We ran r2SCAN on a ZnGe3As2(107) slab [I-4m2] and found that its surface energy is 0.83 J/m².
We ran r²SCAN+rVV10 on the (001) face of VO2Cl (dioxovanadium(V) chloride) [Pnma] and found that its surface energy is 0.19 J/m².
When a SrHgZn4(10-11) slab [P-6m2] is calculated with r2SCAN, the surface energy is 0.85 J/m².
When a KZnAs(11-21) slab [P-6m2] is calculated with r²SCAN+rVV10, the surface energy is 0.63 J/m².